Simulation summary

With a mean-field microkinetic model on rev-vdW-DF2 (worse than guessing on published processes), we obtain for thermal ALD of Ir on Ir(111) from Ir(CH2CHCHCH2)Cp, then HCHO (doses: 10 Pa for 2 s then 100 Pa for 10 s, with 5 s purges) (remark: this model missed its lab check; the model has no sink for the precursor's carbon, so any that stays limits growth; no growth of Ir, with solid C favoured; that may be false, as this functional puts deposition too far uphill) a net Ir GPC at 100 °C of 0.00 atoms/nm², a net Ir GPC at 200 °C of 0.00 atoms/nm², a net Ir GPC at 300 °C of 0.00 atoms/nm² and a net Ir GPC at 400 °C of 0.030 atoms/nm².
With a mean-field microkinetic model on optB88-vdW//rev-vdW-DF2 (worse than guessing on published processes), we obtain for AB-type thermal ALD of IrSi (A = Ir(acac)3, B = SiH$_3$CH$_3$) on Si-terminated IrSi(011) (cell axes b < a < c) (doses: 10 Pa for 2 s then 100 Pa for 10 s, with 5 s purges, acac: acetylacetonate) (remark: this model missed its lab check; growth from the precursor alone may be false; the model has no sink for the precursor's carbon, so any that stays limits growth; self-limited growth, off the film's composition) a net Ir GPC at 300 °C of 2.1 atoms/nm² and a net Si GPC at 300 °C of 3.5 atoms/nm².